hexagonal YHfTaB6 in P6mm, No. 183
functional: r2SCAN
density: 9.28 g/cm³
energy above competing phases: 17 meV/atom
cohesive energy: 7.04 eV/atom
states at Fermi level: 0.12 per eV per atom

rhombohedral La3Cu3BiSb3 in R3m, No. 160
functional: r2SCAN
density: 7.40 g/cm³
energy above competing phases: 124 meV/atom
cohesive energy: 4.14 eV/atom
states at Fermi level: 0.12 per eV per atom

Ti4NbN5 in R-3m
functional: r2SCAN
density: 6.05 g/cm³
energy above competing phases: 42 meV/atom
cohesive energy: 6.69 eV/atom
states at Fermi level: 0.41 per eV per atom

rhombohedral ordered Sn0.5Ge0.5Te in R3m, No. 160
functional: r²SCAN+rVV10
density: 6.28 g/cm³
energy above competing phases: 28 meV/atom
cohesive energy: 3.28 eV/atom

tetragonal Ir6Ga2B in I4/m, No. 87
functional: r²SCAN+rVV10
density: 17.79 g/cm³
energy above competing phases: 63 meV/atom
cohesive energy: 6.64 eV/atom
states at Fermi level: 0.56 per eV per atom

monoclinic RbCu3Se2 in C2, No. 5
functional: r²SCAN+rVV10
density: 5.98 g/cm³
cohesive energy: 3.62 eV/atom

trigonal ScAl5N5 in P3m1, No. 156
functional: r2SCAN
density: 3.32 g/cm³
energy above competing phases: 57 meV/atom
cohesive energy: 5.72 eV/atom
states at Fermi level: 0.08 per eV per atom

Co4Mn19S14 in P-4m2
functional: r2SCAN
density: 4.10 g/cm³
energy above competing phases: 68 meV/atom
cohesive energy: 4.12 eV/atom
states at Fermi level: 0.03 per eV per atom

monoclinic CaMn4O5 in C2/m, No. 12
functional: r²SCAN+U
density: 4.91 g/cm³

CaAlGeCl7 in P3
functional: r²SCAN+rVV10
density: 2.08 g/cm³
energy above competing phases: 45 meV/atom
cohesive energy: 3.75 eV/atom

tetragonal SrCrO2 in P4/mmm, No. 123
functional: r²SCAN+U
density: 5.22 g/cm³
energy above competing phases: 37 meV/atom

tetragonal Ir2B in P42/mnm, No. 136
functional: HSE06
density: 17.73 g/cm³
energy above competing phases: 364 meV/atom